La3Pt6CuAu2 (C2/m) by DFT (r2SCAN) → longitudinal speed of sound in a polycrystal 3.239 km/s, transverse speed of sound in a polycrystal 1.066 km/s, elastic Debye temperature 134.8 K